{"formula": "InBi2S4I(0 1 0) surface", "sg": "C2/m, monoclinic", "case": "5.9 Å thick film", "xc": "r2SCAN meta-GGA", "CBM depth below vacuum [eV]": 4.25}
{"formula": "Al5PAsSb3(11-20) surface", "sg": "R3m, rhombohedral", "case": "6.3 Å thick film", "xc": "mTASK", "CBM depth below vacuum [eV]": 4.55}
{"formula": "CoC4N2H4Cl2", "case": "neutral C_Cl in a sheet, calculated in a cell of 26 atoms", "xc": "TASK", "remark": "doubtful", "CBM depth below vacuum [eV]": 3.53}
{"formula": "BiK3O4(1 0 0) surface", "sg": "P-1, triclinic", "case": "12.1 Å thick film", "xc": "HISS+SOC", "CBM depth below vacuum [eV]": 2.45}